DFT results

formula, functional, remark, result
glassy Ga14Ge29Se40Te17, r²SCAN with HSE06's shift, a learned potential made the glass, refractive index (1550 nm) 3.192
amorphous Sn67Ge18Zn9Al6 oxide, r²SCAN with HSE06's shift, a learned potential made the glass, calculated optical band gap (Tauc) 2.39 eV; refractive index (633 nm) 2.029